crystal	space group	system	theory	remark	result	expt.
Hf4S4Te3Se	P1	-	r2SCAN+D3(BJ)	-	energy of mixing from HfSSe and HfSTe in the C2/m structure 4.627 meV/atom	-
PtNiGe2(1 0 0)	Pmn21	5.4 Å thick film	DFT (r2SCAN)	-	mean distance to the nearest neighbour 2.369 Å; distance between the film's outermost nuclei 3.616 Å; shortest distance between two atoms 2.298 Å	-
PtNiF4	Cmmm	iron replacing nickel, on 1 of 4 sublattice sites	DFT (PBEsol)	doubtful: the moment doesn't fit the electron count, so bands are partly filled on this k-mesh	net spin moment of the cell 2.883 μB; largest spin moment on one atom 3.396 μB	-
Sr2PdO3(0 1 0)	Immm	4.0 Å thick film	DFT (PBEsol)	-	surface energy 1.0 J/m2	-
LuScSi2O7	C2	neutral Si vacancy, 33-atom cell, from the pure elements	DFT (r2SCAN)	-	formation energy 15.7 eV	-
ordered K0.5Na0.25Li0.25AuS	Imm2	-	hybrid DFT (HSE06)	doubtful: it includes the strain energy of another functional's geometry	energy of mixing from KNaAu2S2 and KLiAu2S2 in the Amm2 structure -2.685 meV/atom	-
ordered In0.6Al0.4As0.6Sb0.4	Cm	neutral aluminum vacancy (next to 3 As and 1 Sb), cell size N_atoms = 30	HSEsol	-	theoretical gap between filled and empty levels 0.000 eV	-
pentascandium octachloride	C2/m	-	PBE+D3(BJ)	-	mean spacing of the layers 6.473 Å	-
ordered W0.5Mo0.5Sb(11-20)	P-6m2	5.4 Å thick film	DFT (PBE)	-	work function 4.2 eV	-
InGaAl4B2P8	Pm	-	PBE+D3(BJ)	doubtful: it includes the strain energy of another functional's geometry	energy of mixing from GaAl2BP4 and InAl2BP4 in the Pm structure -10.55 meV/atom	-
TiSn3S6Se2	Cm	arsenic replacing sulfur (site 4 of 4), on 1 of 12 sublattice sites	DFT (PBEsol)	-	lattice constant a 12.51 Å; lattice constant b 7.493 Å; lattice constant c 7.224 Å; mean distance from the doped site to its 3 nearest neighbours 2.735 Å; change in volume per atom -0.042 %	-
CoNiGe2Si2(11-20)	R3m	5.8 Å thick film	DFT (PBE)	doubtful: it includes the strain energy of another functional's geometry	surface energy 1.2 J/m2	-
ferroelectric LiNbO3	R3c	(11-20) surface, 10.3 Å film	PBE0@PBE	-	ionization energy 8.5 eV	-
ordered Mg0.5Cd0.5S	R3m	selenium replacing sulfur (next to 3 Cd and 1 Mg), on 1 of 14 sublattice sites	PBE0@PBE	-	theoretical widest gap near the Fermi level 3.507 eV; theoretical gap between filled and empty levels 3.507 eV	-
PdSe2	Pa-3	neutral Se vacancy, 24-atom cell	DFT (PBEsol)	-	density of states within about 0.4 eV of the Fermi level 0.589 states/eV per atom	-
titanium orthosilicate	Cmmm	-	DFT (PBE)	-	volume 9 Å³/atom	-
PtNiSi(1 1 0)	F-43m	3.9 Å thick film	DFT (PBEsol)	-	surface energy 1.8 J/m2	-
ZrTiNbN3(0 1 0)	Imm2	8.8 Å thick film	DFT (PBEsol)	-	work function 2.7 eV	-
CoCuAl	F-43m	-	PET-OMat-S (machine-learned potential)	-	formation energy 0.2 eV/atom	-
TlAlPAs(0 1 0)	Pm	18.7 Å thick film	HSE06+D3(BJ)	-	theoretical smallest direct gap 1.225 eV	-
IrCoNiSi6	Imm2	neutral native cobalt interstitial, relative to the pure elements, supercell of 36 atoms	DFT (PBE)	doubtful: it includes the strain energy of another functional's geometry	formation energy 0.1 eV	-
Mg6Te5Se	P31m	-	DFT (PBE)	-	theoretical band gap 2.2 eV	-
D022 NbPd3	-	-	DFT (PBEsol)	-	lattice constant a 3.876 Å; lattice constant c 7.959 Å; density 11.45 g/cm³; mean distance to the nearest neighbour 2.741 Å; shortest distance between two atoms 2.741 Å	a = 3.895, c = 7.913 Å (D022)
ordered PbZr0.5Ti0.5O3	Pm	neutral oxygen vacancy (next to 2 Zr), cell size N_atoms = 30	rSCAN	-	theoretical widest gap near the Fermi level 1.558 eV; theoretical gap between filled and empty levels 0.821 eV	-